Calculated properties

With mBEEF, we obtain for Sc₂CrNi₉ intermetallic (P4/mmm) a theoretical band gap of 0.00 eV. Calculations on IrPtGe₂Si₂ (R3̄m) (+2.4% (0001) biaxial strain) with DFT (LDA) yield a theoretical band gap of 0.00 eV. With HISS, we obtain for Co6Li2CdSi3 (Cmmm) a theoretical band gap of 0.00 eV. Calculations on the scandium rhodium zinc germanide Sc₂Rh₄ZnGe (R3̄m) with DFT (LDA) yield a theoretical band gap of 0.00 eV.